DFT results

La4Cu3MoO12 [P21/m], (001) surface, ending in O over La2MoO5, from the bulk band edges by HSE06 -> VBM depth below vacuum 6.4 eV
Ho2O2S [P-3m1], (01-11) surface, ending in O over Ho, from the bulk band edges by r²SCAN (remark: 4f levels left out) -> VBM depth below vacuum 5.7 eV
cubic BaZrO3 [Pm-3m], (210) surface, ending in half a plane of BaO over ZrO2, from the bulk band edges by HSE06 -> VBM depth below vacuum 5.4 eV
BaCa2P2 (10-10) [No. 164], terminated by a half-occupied layer of Ba, with CaP beneath, from the bulk band edges by r2SCAN+rVV10 -> VBM depth below vacuum 3.1 eV
C6H16Ag2Cl4N2 (001) [No. 14], Cl-terminated, with H beneath, from the bulk band edges by HSE06 -> VBM depth below vacuum 7.2 eV
Ag3Ga2AlSe6 (105) [No. 82], Ag-terminated, with Se, Ag, AlSe, Se, GaSe, Ag, Se, Ag and AlSe beneath, from the bulk band edges by r²SCAN -> VBM depth below vacuum 5.7 eV
Sr3Sc2O5Te [P4/mmm], (001) surface, ending in half a plane of Te over Sr, from the bulk band edges by HSE06 -> VBM depth below vacuum 6.2 eV
Ag2FeSnSe4 (110) [No. 31], Sn-terminated, with Se beneath, from the bulk band edges by HSE06 -> VBM depth below vacuum 6.0 eV
half-Heusler TiPtSn (100), terminated by a half-occupied layer of Pt, with TiSn beneath, from the bulk band edges by r²SCAN -> VBM depth below vacuum 4.7 eV
Al2BiSb (101) [No. 122], terminated by a half-occupied layer of Al, with Bi beneath, from the bulk band edges by r2SCAN+rVV10 -> VBM depth below vacuum 4.8 eV
Ca6FeN5 [P63/mcm], (10-12) surface, ending in Ca over N, Ca, N, Ca and Fe, from the bulk band edges by HSE06 -> VBM depth below vacuum 2.4 eV
ordered CuAlSe0.5S1.5 (110) [No. 5], Cu-terminated, with S beneath, from the bulk band edges by HSE06 -> VBM depth below vacuum 6.0 eV
AgBi3O2(PO4)2 (001) [No. 1], Ag-terminated, with O beneath, from the bulk band edges by HSE06 -> VBM depth below vacuum 6.2 eV
Mg2NiTa2O8 (001) [No. 15], O-terminated, with 2 O beneath, from the bulk band edges by r2SCAN+U -> VBM depth below vacuum 7.2 eV
SrVO2(PO4) [No. 14], (001)-oriented surface, O-terminated, with Sr beneath, from the bulk band edges by HSE06 -> VBM depth below vacuum 8.4 eV
CaAl2Si2-type BaMg2As2 (10-11) [No. 164], Mg-terminated, with As beneath, from the bulk band edges by r2SCAN+rVV10 -> VBM depth below vacuum 3.8 eV
Cu2CoSiS4 (001) [No. 121], terminated by a half-occupied layer of Cu, with 2 S beneath, from the bulk band edges by r²SCAN -> VBM depth below vacuum 4.8 eV
Al2WO6 (11-20) [No. 162], terminated by 3 O, with Al2W beneath, from the bulk band edges by HSE06 -> VBM depth below vacuum 8.8 eV
alpha-strontium manganite (10-10) [No. 194], terminated by a half-occupied layer of Sr2O2, with 2 O beneath, from the bulk band edges by r2SCAN+U -> VBM depth below vacuum 4.9 eV
ordered CdTe0.5Se0.5 (001) [No. 122], terminated by a half-occupied layer of Cd, with TeSe beneath, from the bulk band edges by r2SCAN+rVV10 -> VBM depth below vacuum 5.5 eV
AgMgVO4 (100) [No. 62], terminated by a half-occupied layer of Mg, with 3 O beneath, from the bulk band edges by HSE06 -> VBM depth below vacuum 6.3 eV
Ba2MgH6 (0001) [No. 164], Ba-terminated, with 3 H beneath, from the bulk band edges by r²SCAN -> VBM depth below vacuum 3.8 eV
ZnIn2Te3Se (001) [No. 1], terminated by a half-occupied layer of In, with 2 Te beneath, from the bulk band edges by r2SCAN+rVV10 -> VBM depth below vacuum 5.1 eV
SrCd2As2 (0001) [No. 164], Cd-terminated, with As beneath, from the bulk band edges by HSE06 -> VBM depth below vacuum 4.3 eV